Calculations on a Zn atom (bonded to 4 O and 1 H; to 5 O without the defect; 2.17 Å from the defect) at an O vacancy holding one H (charge +1; as H on metal; the missing O was bonded to 2 In and 2 Zn; nearest metals In at 2.2 Å, Zn at 2.3 Å, Zn at 3.2 Å, In at 3.3 Å and Ga at 3.5 Å) in low-density non-crystalline InGaZnO₄ (mass density 5.24 g/cm³) with HSE06 on r²SCAN geometries (remark: such values missed their lab check; a learned potential made the glass; includes a lasting rearrangement of the glass) yield a ⁶⁷Zn C_Q of -40.1 MHz.
Calculations on a Zn atom (bonded to 4 O; 3.69 Å from the defect) at an O vacancy holding one H (charge -1; as H on metal; the missing O was bonded to 1 In, 1 Ga and 1 Zn; nearest metals In at 2.0 Å, Zn at 2.1 Å, Ga at 2.6 Å, Ga at 3.2 Å and Zn at 3.5 Å) in amorphous InGaZnO_x (In/Ga/Zn molar ratio 1/2/1) with r2SCAN meta-GGA (remark: such values missed their lab check; a learned potential made the glass; metals trap two of the electrons, and in HSE06 such forms are almost never as stable as charge +1; includes a lasting rearrangement of the glass) yield a ⁶⁷Zn C_Q of -17.3 MHz and an EFG tensor asymmetry of 0.55.
Calculations on a Zn atom (neighbours O at 1.98, 2.06, 2.08 and 2.32 Å; H at 1.71 Å; nearest metal Zn at 2.82 Å; 1.71 Å from the defect) at interstitial H (charge -1; as H on metal; nearest metals Zn at 1.7 Å, Zn at 1.8 Å, In at 2.7 Å, Zn at 2.7 Å and Zn at 2.9 Å) in amorphous indium-zinc oxide (1:3 In:Zn) with r2SCAN meta-GGA (remark: such values missed their lab check; a learned potential made the glass; usually not the lowest form at this charge) yield a ⁶⁷Zn C_Q of -21.1 MHz and an EFG tensor asymmetry of 0.75.
Calculations on a Zn atom (bonded to 4 O at 1.94 to 2.07 Å) in amorphous indium-zinc oxide (1:2 In:Zn) (defect-free, melt-quenched sample 2) with HSE06 on r²SCAN geometries (remark: such values missed their lab check; a learned potential made the glass) yield a ⁶⁷Zn C_Q of -19.9 MHz.
Calculations on a Zn atom (bonded to 4 O; to 5 O without the defect; 3.51 Å from the defect) at interstitial H (charge +1; as a hydroxyl; nearest metals Zn at 2.2 Å, Zn at 2.3 Å, In at 2.4 Å, Zn at 2.8 Å and In at 2.9 Å) in amorphous In-Zn oxide (In:Zn = 1:1) with r2SCAN meta-GGA (remark: such values missed their lab check; a learned potential made the glass) yield a ⁶⁷Zn C_Q of 24.2 MHz and an EFG tensor asymmetry of 0.55.
Calculations on a Zn atom (bonded to 4 O; 2.96 Å from the defect) at an O vacancy (charge +2; the missing O was bonded to 1 In, 1 Ga and 2 Zn; nearest metals Zn at 2.0 Å, Ga at 2.1 Å, In at 2.3 Å, Zn at 2.8 Å and Zn at 3.0 Å) in amorphous InGaZnO_x (In/Ga/Zn molar ratio 5/1/6) with r2SCAN meta-GGA (remark: such values missed their lab check; a learned potential made the glass) yield a ⁶⁷Zn C_Q of 20.6 MHz and an EFG tensor asymmetry of 0.62.
With r²SCAN with semicore states, we obtain for a Zn atom (bonded to 4 O at 1.97 to 2.02 Å) in amorphous InGaZnO_x (In/Ga/Zn molar ratio 1/4/1) (defect-free, melt-quenched sample 2) (remark: such values missed their lab check; a learned potential made the glass) a ⁶⁷Zn C_Q of 20.0 MHz.
Calculations on a Zn atom (bonded to 4 O; 3.00 Å from the defect) at an O vacancy holding one H (charge -1; as H on metal; the missing O was bonded to 2 Ga and 1 Zn; nearest metals Zn at 1.6 Å, Ga at 1.8 Å, Zn at 3.0 Å, Ga at 3.2 Å and Zn at 3.3 Å) in amorphous gallium-zinc oxide (1:2 Ga:Zn) with HSE06 on r²SCAN geometries (remark: such values missed their lab check; a learned potential made the glass; metals trap two of the electrons, and in HSE06 such forms are almost never as stable as charge +1) yield a ⁶⁷Zn C_Q of 15.2 MHz.
With HSE06 on r²SCAN geometries, we obtain for a Zn atom (bonded to 4 O; 2.51 Å from the defect) at interstitial H (charge -1; as a hydroxyl; nearest metals Zn at 2.4 Å, Zn at 2.5 Å, Zn at 2.5 Å, Zn at 2.5 Å and Zn at 2.6 Å) in amorphous indium-zinc oxide (1:5 In:Zn) (remark: such values missed their lab check; a learned potential made the glass; it may ionize in a larger cell; metals trap two of the electrons, and in HSE06 such forms are almost never as stable as charge +1) a ⁶⁷Zn C_Q of -23.5 MHz.
With LAK on r²SCAN geometries, we obtain for a Zn atom (bonded to 4 O; 2.45 Å from the defect) at interstitial H (charge +1; as a hydroxyl; nearest metals Zn at 2.4 Å, Zn at 2.5 Å, In at 2.6 Å, In at 2.7 Å and In at 2.9 Å) in amorphous indium-zinc oxide (2:1 In:Zn) (remark: such values missed their lab check; a learned potential made the glass) a ⁶⁷Zn C_Q of 18.4 MHz.
Calculations on a Zn atom (bonded to 4 O at 1.89 to 2.08 Å) in amorphous InGaZnO_x (In/Ga/Zn molar ratio 3/1/2) (defect-free, melt-quenched sample 1) with r2SCAN meta-GGA (remark: such values missed their lab check; a learned potential made the glass) yield a ⁶⁷Zn C_Q of -26.4 MHz and an EFG tensor asymmetry of 0.53.
Calculations on a Zn atom (neighbours O at 1.88, 1.93, 2.01 and 2.03 Å; nearest metal Zn at 3.03 Å; 2.42 Å from the defect) at interstitial H (charge +1; as a hydroxyl; nearest metals Ga at 2.4 Å, Zn at 2.4 Å, Zn at 2.6 Å, Ga at 3.2 Å and Zn at 3.4 Å) in amorphous InGaZnO_x (In/Ga/Zn molar ratio 1/3/6) with r2SCAN meta-GGA (remark: such values missed their lab check; a learned potential made the glass) yield a ⁶⁷Zn C_Q of -23.2 MHz and an EFG tensor asymmetry of 0.69.